| formula | symmetry | system | method | remark | result |
|---|---|---|---|---|---|
| Mo1 O8 V2 | No. 35 | [100] axis strained uniaxially by +1.5% | r²SCAN | - | energy relative to the unstrained cell 2.185 meV/atom; uniaxial stress, positive in tension 3.609 GPa |
| Cd1 Se5 Sn4 | No. 87 | biaxially strained by -0.75% in the (001) plane | r²SCAN | doubtful: the cells may differ in a second way, such as a distortion that only some of them made, so their differences needn't come from the stated change | energy relative to the unstrained cell -0.434 meV/atom; mean in-plane stress, positive in tension -0.990 GPa |
| Cs3 Na1 Te4 | No. 71 | [001] axis strained uniaxially by -1.6% | r²SCAN | - | energy relative to the unstrained cell 0.892 meV/atom; uniaxial stress, positive in tension -0.346 GPa |
| Ba1 Cd2 P2 | No. 164 | +3% (11-20) biaxial strain, out-of-plane dimension fixed | r²SCAN | - | energy relative to the unstrained cell 17.88 meV/atom; mean in-plane stress, positive in tension 3.535 GPa |
| La4 O12 Ti3 | No. 148 | +1.6% (0001) biaxial strain, out-of-plane dimension fixed | PET-OMat-S (machine-learned potential) | - | energy relative to the unstrained cell 7.626 meV/atom; mean in-plane stress, positive in tension 5.829 GPa |
| tetragonal LaVO<sub>4</sub> | No. 141 | [100] axis strained uniaxially by -1% | SevenNet-l3i5 (machine-learned potential) | - | energy relative to the unstrained cell 0.708 meV/atom; uniaxial stress, positive in tension -1.470 GPa |
| O8 Sn3 Ti1 | No. 71 | biaxially strained by +2% in the (001) plane | PBEsol | doubtful: two programs disagree under PBEsol | energy relative to the unstrained cell 14.02 meV/atom |
| sigma-phase Ta<sub>2</sub>Al | - | [100] axis strained uniaxially by +0.5% | EAM (force field) | - | energy relative to the unstrained cell 0.211 meV/atom; uniaxial stress, positive in tension 0.744 GPa |
| CaPtGa6 | P4/mmm | -1% biaxial strain in the (001) plane | PET-OMAD-S (machine-learned potential) | - | energy relative to the unstrained cell 0.629 meV/atom; mean in-plane stress, positive in tension -0.548 GPa |
| As1 Ru1 Se1 | No. 4 | +3% (001) biaxial strain, out-of-plane dimension fixed | r2SCAN-L | - | energy relative to the unstrained cell 31.04 meV/atom; mean in-plane stress, positive in tension 8.741 GPa |
| Ba1 P10 Si7 | No. 1 | biaxially strained by +0.8% in the (001) plane | PET-OMat-S (machine-learned potential) | - | energy relative to the unstrained cell 1.033 meV/atom; mean in-plane stress, positive in tension 0.974 GPa |
| Mo1 S4 Sn1 | - | two-dimensional crystal, strained +0.8% along both in-plane axes | r²SCAN | - | energy relative to the unstrained cell 1.056 meV/atom; mean in-plane stress, positive in tension 0.696 N/m |
| C6 Hf1 Si4 Zr1 | No. 8 | +2% (001) biaxial strain, out-of-plane dimension fixed | PBEsol | doubtful: two programs disagree under PBEsol | energy relative to the unstrained cell 12.66 meV/atom |
| In1 Ni2 U2 | No. 127 | biaxially strained by +1.6% in the (001) plane | PET-OMat-S (machine-learned potential) | - | energy relative to the unstrained cell 1.999 meV/atom; mean in-plane stress, positive in tension 0.967 GPa |
| ε-FeSi | P213 | +3% uniaxial strain along [110], other dimensions held | r²SCAN | - | energy relative to the unstrained cell 12.98 meV/atom; uniaxial stress, positive in tension 12.67 GPa |
| Co1 Ni4 Pd1 | No. 12 | [100] axis strained uniaxially by -3% | EAM (force field) | - | energy relative to the unstrained cell 3.164 meV/atom; uniaxial stress, positive in tension -2.712 GPa |
| Ti3PtS8 | R-3m | +1.5% biaxial strain in the (0001) plane | rev-vdW-DF2 | - | energy relative to the unstrained cell 3.107 meV/atom; mean in-plane stress, positive in tension 1.922 GPa |
| C12H8O4S4 | C2221 | -1.2% biaxial strain in the (001) plane | r2SCAN+D3(BJ)-ATM | - | energy relative to the unstrained cell 0.684 meV/atom; mean in-plane stress, positive in tension -0.895 GPa |
| Br1 Cs1 I1 Rb1 | No. 123 | [100] axis strained uniaxially by -3% | PET-OMAD-S (machine-learned potential) | - | energy relative to the unstrained cell 1.247 meV/atom; uniaxial stress, positive in tension -0.250 GPa |
| As1 Au1 Se2 Y4 | No. 10 | [010] axis strained uniaxially by -1.6% | SevenNet-l3i5 (machine-learned potential) | - | energy relative to the unstrained cell 0.920 meV/atom; uniaxial stress, positive in tension -0.724 GPa |
| Bi2 O6 U1 | No. 164 | biaxially strained by +2% in the (0001) plane | SevenNet-0+D3(BJ) (machine-learned potential) | - | energy relative to the unstrained cell 7.691 meV/atom; mean in-plane stress, positive in tension 4.316 GPa |
| Pd1 Pt1 Si2 | No. 11 | biaxially strained by -2% in the (100) plane | MACE-MPA-0 (machine-learned potential) | - | energy relative to the unstrained cell 10.72 meV/atom; mean in-plane stress, positive in tension -5.891 GPa |
| Ag1 Bi1 Cu2 F8 | No. 82 | [110] axis strained uniaxially by -1.2% | PBEsol | - | energy relative to the unstrained cell 0.697 meV/atom; uniaxial stress, positive in tension -1.241 GPa |
| Mn3Cu | Pmmn | -2.25% uniaxial strain along [001], other dimensions held | MACE-MPA-0 (machine-learned potential) | - | energy relative to the unstrained cell 3.627 meV/atom; uniaxial stress, positive in tension -4.117 GPa |